First-principles data

Crystal; Space group; System; Theory; Remark; Isotropic on-site force constant of Rh [eV/Å²]
3C-SiC; F-43m; Rh on C's site, charge +1; hybrid DFT (HSE06); from a small supercell, whose images affect the defect strongly; 22.6